Computed values

H-covered Si(001)-2×1, strained by −1.5% in its plane, reaction SiH4(g) + H* → SiH3* + H2(g) (exchange with a surface group; the molecule's Si atom gives one of its own H atoms to the leaving group, and takes the surface's) at a surface Si atom, 2.29 nm² cell
functional: r2SCAN+rVV10
difference in zero-point energy between the transition state and the adsorbed state: -0.13 eV
zero-point vibrational energy (ZPVE) correction to the TS energy, relative to the separated reactants: -0.09 eV
zero-point vibrational contribution to ΔE_ads in the pre-reaction state: 0.04 eV
zero-point energy correction to the reaction energy from the separated reactants to the separated products: -0.10 eV

amorphous SiO2 terminated with free OH groups at 1.4 per nm², etch step (*O)3Si(OH) + HF(g) + HF(g) → (*O)2SiF(OH) + *OH + HF(g) (HF breaking the Si-O back bond, with a second HF as the proton's relay), at the Si atom initially coordinated to four O atoms at 1.62, 1.64, 1.64 and 1.66 Å, breaking the 1.66 Å bond, 1.45 nm² supercell
functional: r2SCAN+rVV10
remark: one patch of a glass that a learned potential made; one site of one small amorphous model; other bonds change too; the surface is metastable, as it has a lower form
change in zero-point energy from the adsorbed reactant to the transition state: -0.08 eV
zero-point vibrational energy (ZPVE) contribution to the transition state energy relative to isolated reactants: 0.10 eV
zero-point energy correction to the reaction energy from separated reactants to separated products: 0.13 eV

2×1-reconstructed Si(001), otherwise H-terminated, reaction GeH3* + H* → GeH2* + H2(g) (elimination from an adsorbed fragment; the group's H leaves with the other site's H) at the two atoms of one dimer (Ge-GeH3 and Ge-H), in-plane supercell area 2.36 nm²
functional: r2SCAN+rVV10
ZPE correction to the barrier: -0.11 eV

Br-terminated Ge(100)-(2×1) (one Br per dimer atom), etch step (*Ge)2GeBr2 + HF(g) → (*Ge)GeBr2F + *GeH (HF breaking the Ge-Ge back bond; once the site has reacted with 1 Br2), A_cell = 1.28 nm²
functional: r2SCAN+rVV10
remark: includes the strain of a crowded layer; other bonds change too; the saddle covers only a later part of the step
change in zero-point energy from the adsorbed reactant to the transition state: -0.17 eV
zero-point vibrational energy (ZPVE) contribution to the transition state energy relative to isolated reactants: -0.11 eV